Q: What does HSE06 give for neutral nitrogen at an interstitial site in AlTa₂ [I4₁/amd] (cell size N_atoms = 24)?
A: The N(E) within ~0.4 eV of EF is 0.362 states/eV per atom.

Task: estimate the AM05 result for V₅Ba₅O₁₄ [P3̄m1].
Answer: N(E) within ~0.4 eV of EF 0.393 states/eV per atom, spin polarization near EF 40.56 % and largest local magnetic moment (spin contribution) 1.684 μB

Q: What does LDA+U give for a neutral scandium vacancy defect in VScF₆ [Fm3̄m] (cell size N_atoms = 32)?
A: The N(E) within ~0.4 eV of EF is 0.136 states/eV per atom, the spin polarization near EF is 100 %, the total magnetic moment per cell is 5 μB and the largest local magnetic moment (spin contribution) is 1.881 μB.

Q: What does PBEsol give for Bi substituting for Sb in Ni2AuInSb [P3m1] (1 in 6)?
A: The N(E) within ~0.4 eV of EF is 0.440 states/eV per atom.